Simulation summary

AgGeSiP3 (space group Cm), (010) surface, 3.8 Å film by r2SCAN+SOC => calculated electronic band gap 1.02 eV
Pd2ZrSi2 (space group Cmc2_1, orthorhombic), neutral Pd_Si defect (5-fold site), 30-atom cell, from the pure elements by GGA-PBEsol => energy of formation 1.76 eV
TaLi7O6 (space group R3, rhombohedral), Mn_Li defect (site 1 of 3), 1 in 14 by r²SCAN => a 5.509 Å, lattice parameter c 14.87 Å, mean distance between the dopant and its 3 nearest neighbours 2.171 Å, volume change per atom 1.750 %
SnAuPd5Cu (space group Amm2, orthorhombic) by GGA-PBEsol => N(E) within ~0.4 eV of EF 0.524 states/eV per atom, alloy formation enthalpy from the P-6m2 parent compounds Cu6AuSn and Pd6AuSn -44.65 meV/atom
ZrTiV2Mo4N8 (space group C2/m) by PET-OMat-S (machine-learned potential) => E_form -0.86 eV per atom
MgCdZn4S6 (space group R3), Hg substituting for Cd, 1 in 4 by HISS => calculated widest DOS gap near the Fermi level EF 3.710 eV, calculated HOMO-LUMO energy gap ΔEHL 3.710 eV
RhAgF4 (space group Cmmm, orthorhombic) by PBEsol+DMFT => max. long-lived d moment (PM state) 0.031 μ_B, maximum instantaneous local moment of a d shell 0.805 μ_B
2H-silicon by r²SCAN => a 3.829 Å, lattice parameter c 6.336 Å; vs measured: a = 3.8, c = 6.28 Å (δ-Si, α-La type, decompressed from β-Si)